HSE06 on r²SCAN geometries run on amorphous InGaZnO4 cooled from the melt at 270 K/ps, O atom (bonded to 3 Ga; 3.15 Å from the defect) at interstitial H (charge +1; as a hydroxyl; nearest metals Zn at 2.3 Å, Zn at 2.4 Å, Ga at 2.5 Å, Ga at 2.8 Å and In at 3.2 Å) (remark: such values missed their lab check; a learned potential made the glass) finished: quadrupole coupling C_Q of ¹⁷O = 6.34 MHz
DFT-HSE06 run on Si-I, substitutional cobalt atom, net spin 1 μB at charge 0 and 2 μB at charge -1 (remark: may be a broken-symmetry spin state; such barriers missed their lab check, and real ones can be far lower) finished: Marcus capture barrier (electron capture at charge 0) = 0.46 eV, Marcus capture barrier (hole capture at charge -1) = 0.38 eV
optB88-vdW//rev-vdW-DF2 run on C2H2(ads) → 2 CH(ads) on Al3Ta(110) with Al termination (remark: the same calculation in rev-vdW-DF2 missed its lab check) finished: activation barrier from the adsorbed reactant = 0.84 eV, energy of the transition state relative to the gas-phase reactant = -0.91 eV
r²SCAN ΔSCF on r²SCAN+rVV10 geometries run on adsorbate-free W(110), surface W atom (bonded to 10 W, and to O of the adsorbate; 0.1 Å above the adsorbate-free surface's top heavy atom; one of 2 alike) beside reacted Si(OEt)4 (split into C6H15O3Si (on W) and C2H5O (on W)), coverage 0.88 per nm² (remark: its lab check passed, but had no case like this; other products may be lower) finished: core-level W 4f7/2 binding energy (from the Fermi level, calibrated to one measured line) = 31.33 eV, core-level W 4f7/2 binding-energy shift (relative to the substrate's own line) = -0.06 eV, initial-state part of the W 4f7/2 shift (relative to the substrate's own line) = 0.12 eV, final-state (screening) part of the W 4f7/2 shift (relative to the substrate's own line) = -0.18 eV
optB88-vdW//rev-vdW-DF2 run on CH3CH2NHCH3(ads) on Ru(0001) (remark: the same calculation in rev-vdW-DF2 missed its lab check on binding energies) finished: harmonic free energy of adsorption at 10 Pa (200 °C) = -0.14 eV, harmonic free energy of adsorption at 10 Pa (300 °C) = 0.13 eV, harmonic free energy of adsorption at 10 Pa (400 °C) = 0.39 eV
r²SCAN+rVV10 run on amorphous La2Si2O7, reaction Si-O + H2O → Si-OH + H-O of one molecule with one Si-O bond, at one 1.59 Å bond picked for a low transition state, with the attacked Si bonded to 4 O, and the leaving O to 1 Si and 2 La at angles of 105° and 141° to the bond (remark: not checked against measurements; a learned potential made the glass; other bonds change too; the search is unsure in glasses with a metal) finished: energy of the molecule beside the bond before it reacts (relative to the free gas and the empty glass) = -0.69 eV
ωB97M-V/C-PCM//B3LYP-D4 run on neutral Si–N bond hydrolysis in Si(NH2)3–N(CH3)2 (SiCN cluster model) in water, 3 further explicit waters, in pure water, associative path (remark: this method missed its lab check; ωB97M-V's Si-N barriers are far below those from measured etch rates) finished: Gibbs energy barrier at 25 °C (largest rise from the reactants or any minimum reached first) = 65.8 kJ/mol, log10 of the Eyring rate per bond in s⁻¹ (25 °C, in pure water) = 1.3
RPBE//rev-vdW-DF2 run on step in which adsorbed RhHCl2 and adsorbed H react to give adsorbed RhCl2 and adsorbed H2 on Al/Rh-terminated RhAl(110) finished: activation barrier from the separately adsorbed reactants = 0.68 eV
RPBE on r²SCAN geometries run on Re (P63/mmc), slip by 1/3[-12-10] on (10-10), under 2% compressive biaxial strain in the plane (remark: not checked against measurements) finished: unstable stacking fault energy (relaxed only along the normal) = 710 mJ/m²
harmonic transition-state theory on rev-vdW-DF2 run on MoO(OH)Br2* dissociation to MoOBr2* + OH* on Mo3Si(110)-Si (remark: this method missed its lab check on barriers) finished: log10 of the forward rate constant in s⁻¹ (200 °C) = 9.7, log10 of the forward rate constant in s⁻¹ (300 °C) = 10.3, log10 of the forward rate constant in s⁻¹ (400 °C) = 10.7, log10 of the backward rate constant in s⁻¹ (300 °C, per site at unit coverages) = 8.7
PBE0-D3(BJ)//ωB97X-D3(BJ) run on gas-phase dissociative ionization e⁻ + Se(tBu)Cl → Se(tBu) + Cl⁺ + 2 e⁻ (remark: not checked against measurements) finished: thermochemical threshold energy at 0 K = 15.76 eV
r²SCAN+rVV10 on rescaled r²SCAN geometries run on tetragonal Ti-Al compound TiAl3 (I4/mmm), carbon trapped by the aluminum vacancy, the lowest of the inequivalent Al sites, C next to 2 Ti and 3 Al, including the vacancy's formation, C taken from CH4 with release of H2, removed Al referred to the pure element (remark: not checked against measurements) finished: solution energy (without zero-point energy) = 3.67 eV, solution energy (with zero-point energy from r2SCAN) = 3.10 eV
DFT-HSE06 run on P42/nmc tetragonal HfO2:(Sc,H), Sc on 3.12% of cation sites, H on 1.56% of anion sites, stress-free, one quasi-random Hf31ScO63H cell (remark: not checked against measurements) finished: computed band gap (counting any defect levels) = 6.00 eV
DFT-PBEsol run on yttrium-doped wurtzite GaN (16.7% of cation sites), (0001) film at -1% biaxial strain, one quasi-random Ga40Y8N48 cell (remark: not checked against measurements) finished: lattice constant a = 3.254 Å, lattice constant c = 5.293 Å
HSE06-D3(BJ)//r²SCAN+rVV10 with a ωB97M-V cluster correction run on β-Si3N4(0001) slab covered with 6.0 F/nm² and 6.0 NH/nm², etch step (*N)2(*NH)SiF + CHF3(g) → (*N)2SiF2···*NH(CHF2) (CHF3 adding across the Si-N back bond (to *NH)), 1.50 nm² cell (remark: r2SCAN+rVV10 missed its lab check on barriers) finished: activation barrier (from the adsorbed state) = 4.00 eV, transition-state energy (relative to the separated reactants) = 3.76 eV, reverse barrier = 0.80 eV, overall barrier (largest rise from any state to a later one) = 4.00 eV
r²SCAN-D4//ωB97X-D3(BJ) run on gas-phase dissociative ionization e⁻ + AlH3(NCMe) → AlH2(NCMe) + H⁺ + 2 e⁻, NCMe: acetonitrile (remark: not checked against measurements) finished: thermochemical threshold energy at 0 K = 16.76 eV